Simulation summary

Within PET-OMat-S (machine-learned potential), a neutral Nb vacancy in Ti2NbRh3 (P4/mmm) (24-atom cell, from the pure elements) is found to have a defect formation enthalpy ΔH_f of 2.11 eV.
CsRbCa₂H₆ (cesium rubidium calcium hydride) (No. 225) was studied in r²SCAN-L, where its hole effective mass (harmonic mean over directions) equals 1.196 mₑ and its enthalpy of mixing ΔH_mix from the Pm3̄m end members RbCaH₃ and CsCaH₃ equals 1.275 meV atom⁻¹.
Within DFT (r2SCAN), Sr substituting for Ca (14-fold site) in Ca5MgGa2 (Fmmm) (1 in 20) is found to have a substitution energy of 0.21 eV.
A freestanding sheet of scandium orthotantalate (No. 10) (3 ML) was studied in TASK, where its calculated lowest direct band-gap energy E_dir equals 4.710 eV.
Sr₄S₃ (strontium sulfide) (No. 166) was studied in PET-MAD-S 1.6 (machine-learned potential), where its formation energy equals -2.12 eV per atom.
The (11-20) surface of SrSn2As2 (R-3m) (8.4 Å film) was studied in hybrid DFT (HSE06), where its E_vac − E_CBM equals 3.46 eV.
Within mBEEF, the (100) surface plane of Al₂InP₂Sb (No. 119) (6.2 Å thick film) is found to have an E_vac − E_CBM of 4.94 eV.
The (100) surface plane of ScCo₄Sn₂Ge₄ (scandium cobalt tin germanide) (No. 121) (9.7 Å thick film) was studied in HSEsol, where its vacuum work function equals 4.66 eV.
Within DFT-PBEsol, 2H-CuAlO2 (P63/mmc) is found to have a calculated largest gap near E_F of 1.949 eV and a calculated ε(lowest unoccupied) − ε(highest occupied) of 1.949 eV.
Within MS-PBEl, a neutral iridium antisite on the aluminum site in intermetallic V₆IrAl (No. 200) (cell size N_atoms = 32) is found to have a N(E) within ~0.4 eV of E_F of 0.882 states/eV per atom.
Phosphorus replacing nitrogen in SnTi₄SiN₂ (No. 187) (1/8 substitution) was studied in DFT-PBEsol, where its substitution energy equals 2.87 eV.
Within DFT-PBEsol, PrNi2 (Fd-3m) is found to have a max. atomic spin moment m_s of 1.844 μ_B.
The (112̄0) surface plane of intermetallic NiPt (No. 156) (8.0 Å thick film) was studied in MGGAC, where its N(E) within ~0.2 eV of E_F equals 0.699 states/eV per atom, its spin polarization near E_F equals -55.63 % and its max. atomic spin moment m_s equals 1.270 μ_B.
The (100) surface of HfNi2Cu (I4/mmm) (7.5 Å film) was studied in HISS+SOC, where its calculated electronic band gap equals 0.00 eV.
Within hybrid DFT (HSE06), the (101̄0) surface plane of intermetallic WRh₅ (No. 189) (16.3 Å thick film) is found to have a calculated electronic band gap of 0.00 eV.
Zinc replacing germanium (next to 3 Hf and 6 Rh) in HfRhGe (hafnium rhodium germanide) (No. 157) (1/9 substitution) was studied in DFT (r2SCAN), where its N(E) within ~0.4 eV of E_F equals 0.531 states/eV per atom.